According to HSE, an Al atom (bonded to 1 H at 1.73 Å and 4 N at 1.93 to 1.97 Å; bonded to the added H; 4.0 Å into the Al0.25Ga0.75N from the interface at the N face (000-1) of Al0.25Ga0.75N) at interstitial H (charge -1; 4.5 Å into the Al0.25Ga0.75N from the interface at the N face (000-1) of Al0.25Ga0.75N) in a stack of SiO2 on the polar faces of Al0.25Ga0.75N (remark: one small model of the interface) has a ground-state intrinsic atomic orbital charge q_IAO of Al of 1.03 e.